Crystal & Space group & Theory & Result \\
\hline
Co2Ni9Pd & P4/mmm & r²SCAN & magnetization M 0.91 Bohr magnetons per atom \\
LaAgZnF6 & P4_2nm & r²SCAN & average Bader volume of Ag 20.3 Å^3; average Bader volume of La 19.5 Å^3; average Bader volume of Zn 8.7 Å^3; average Bader volume of F 15.9 Å^3 \\